When an O atom (bonded to 2 Ga and 1 Zn; 3.99 Å from the defect) at interstitial H (charge -1; as a hydroxyl; nearest metals Ga at 2.5 Å, Ga at 2.5 Å, Ga at 2.6 Å, Ga at 3.0 Å and Ga at 3.1 Å) in non-crystalline Ga-Zn oxide of metal composition Ga:Zn = 2:1 is calculated with DFT (r2SCAN) (remark: such values missed their lab check; a learned potential made the glass; metals trap two of the electrons; includes a lasting rearrangement of the glass), the oxygen-17 quadrupolar coupling C_Q is 4.75 MHz and the EFG asymmetry parameter η is 0.72.
We ran LAK on r2SCAN geometries on an O atom (bonded to 3 Ga; 2.88 Å from the defect) (the lower in coupling of 2 such) at an O vacancy holding two H (charge 0; as two H on metals; the missing O was bonded to 3 Ga; nearest metals Ga at 1.9 Å, Ga at 1.9 Å, Ga at 2.1 Å, Ga at 3.1 Å and Ga at 3.6 Å) in non-crystalline In-Ga oxide of metal composition In:Ga = 1:5 (remark: such values missed their lab check; a learned potential made the glass) and found that its oxygen-17 quadrupolar coupling C_Q is 4.83 MHz.
We ran HSE06 on r2SCAN geometries on an O atom (bonded to 3 Ga; 2.77 Å from the defect) at an O vacancy (charge 0; the missing O was bonded to 3 Ga; nearest metals Ga at 1.4 Å, Ga at 1.6 Å, Ga at 2.3 Å, In at 3.2 Å and In at 3.7 Å) in non-crystalline In-Ga oxide of metal composition In:Ga = 1:2 (remark: such values missed their lab check; a learned potential made the glass; includes a lasting rearrangement of the glass) and found that its oxygen-17 quadrupolar coupling C_Q is 6.50 MHz.
We ran DFT (r2SCAN) on an O atom (bonded to 2 Ga and 2 Zn; 2.57 Å from the defect) at an O vacancy holding one H (charge -1; as H on metal; the missing O was bonded to 1 Ga and 2 Zn; nearest metals Zn at 1.5 Å, Ga at 1.6 Å, Zn at 1.9 Å, Ga at 3.2 Å and Zn at 3.2 Å) in non-crystalline Ga-Zn oxide of metal composition Ga:Zn = 1:2 (remark: such values missed their lab check; a learned potential made the glass; metals trap two of the electrons, and in HSE06 such forms are almost never as stable as charge +1) and found that its oxygen-17 quadrupolar coupling C_Q is 2.82 MHz and its EFG asymmetry parameter η is 0.81.
When an O atom (bonded to 2 Ga and 1 Zn; 1.99 Å from the defect) at an O vacancy (charge +2; the missing O was bonded to 2 Ga and 1 Zn; nearest metals Zn at 2.1 Å, Ga at 2.1 Å, Ga at 2.5 Å, Ga at 3.1 Å and Ga at 3.7 Å) in non-crystalline Ga-Zn oxide of metal composition Ga:Zn = 1:1 is calculated with LAK on r2SCAN geometries (remark: such values missed their lab check; a learned potential made the glass; includes a lasting rearrangement of the glass), the oxygen-17 quadrupolar coupling C_Q is -3.52 MHz.
We ran HSE06 on r2SCAN geometries on an O atom (bonded to 1 In and 2 Ga at 1.83 to 2.25 Å) in In-Ga-Zn oxide (amorphous, 1:4:1 metal atomic ratio) (undefected host, quenched structure no. 4) (remark: such values missed their lab check; a learned potential made the glass) and found that its oxygen-17 quadrupolar coupling C_Q is 4.19 MHz.
When an O atom (bonded to 3 In and 1 Ga at 1.90 to 2.39 Å) in non-crystalline In-Ga oxide of metal composition In:Ga = 2:1 (undefected host, quenched structure no. 8) is calculated with HSE06 on r2SCAN geometries (remark: such values missed their lab check; a learned potential made the glass), the oxygen-17 quadrupolar coupling C_Q is -3.45 MHz.
We ran HSE06 on r2SCAN geometries on an O atom (bonded to 3 In and 1 Zn at 2.02 to 2.24 Å) in In-Ga-Zn oxide (amorphous, 2:1:3 metal atomic ratio) (undefected host, quenched structure no. 4) (remark: such values missed their lab check; a learned potential made the glass) and found that its oxygen-17 quadrupolar coupling C_Q is 2.22 MHz.
We ran DFT (r2SCAN) on an O atom (bonded to 3 In and 1 Zn at 2.04 to 2.17 Å) (the higher in coupling of 2 such) in amorphous In-Zn oxide (In:Zn = 2:1) (defect-free, quenched sample 5) (remark: such values missed their lab check; a learned potential made the glass) and found that its oxygen-17 quadrupolar coupling C_Q is 3.51 MHz and its EFG asymmetry parameter η is 0.25.
When an O atom (bonded to 3 In and 1 Zn; 3.68 Å from the defect) at interstitial H (charge +1; as a hydroxyl; nearest metals Zn at 2.3 Å, In at 2.4 Å, In at 2.6 Å, In at 2.7 Å and In at 3.5 Å) in In-Ga-Zn oxide (amorphous, 3:2:1 metal atomic ratio) is calculated with DFT (r2SCAN) (remark: such values missed their lab check; a learned potential made the glass), the oxygen-17 quadrupolar coupling C_Q is 2.27 MHz and the EFG asymmetry parameter η is 0.52.
When an O atom (bonded to 1 Ga and 2 Zn; 3.83 Å from the defect) at an O vacancy with two H 2.7 and 4.2 Å away (charge +2; as one H on metal and a hydroxyl; the missing O was bonded to 3 Ga; the metals nearest to the vacant site are Ga at 2.0 Å, Ga at 2.1 Å, Ga at 2.4 Å, Ga at 2.8 Å and Ga at 3.4 Å) in amorphous Ga-Zn oxide (Ga:Zn = 5:1) is calculated with HSE06 on r2SCAN geometries (remark: such values missed their lab check; a learned potential made the glass), the oxygen-17 quadrupolar coupling C_Q is 4.87 MHz.